r²SCAN run on CoSi2 (space group No. 225), fluorite-type structure, in tension along [100], other stresses relaxed (remark: run without spin, though a magnetic state lies lower at the highest stress; past the first instability in r2SCAN) finished: [010] lateral strain at a longitudinal tensile strain of 60% = -10.1 %, [010] lateral strain at a longitudinal tensile strain of 62.5% = -10.2 %, [010] lateral strain at a longitudinal tensile strain of 65% = -10.4 %
r²SCAN run on baddeleyite-type HfO2, Al_Hf, net spin 1 μB at charge 0 and 0 μB at charge -1 (remark: the same atoms are lower as another defect; such barriers missed their lab check, and real ones can be far lower) finished: classical barrier for electron capture at charge state 0 (configuration-coordinate diagram) = 2.44 eV
scalar-relativistic CCSD(T) run on an isolated pair of neutral Br and In atoms, lowest electronic state found, relative to the separate atoms (remark: not checked against measurements) finished: interaction energy at a separation of 0.45 Å = 3475.7 eV, interaction energy at a separation of 0.5 Å = 2503.9 eV, interaction energy at a separation of 0.6 Å = 1412.6 eV, interaction energy at a separation of 0.7 Å = 852.7 eV, interaction energy at a separation of 0.8 Å = 522.8 eV, interaction energy at a separation of 0.9 Å = 319.1 eV
HSE06 ΔSCF on r2SCAN+rVV10 geometries run on hydroxylated (111) surface of MgO with a bridging OH coverage of 13.1 nm⁻² (remark: its calibration, in a metal, may not carry over) finished: Mg 2p3/2 core-electron binding energy (CEBE) in the slab interior at ~3 Å depth, referred to vacuum and anchored to one measured line = 51.55 eV